Calculated properties

Crystal & Space group & Case & Functional & Ga-Sb bond length (most elongated bond of this type) under a tensile strain of 27.5% [Å] & Ga-Sb bond length (most elongated bond of this type) under a tensile strain of 30% [Å] & Ga-Sb bond length (most elongated bond of this type) under a tensile strain of 32.5% [Å] \\
\hline
GaSb & F-43m & in tension along [100], other stresses relaxed & r2SCAN & 2.838 & 2.855 & 2.864 \\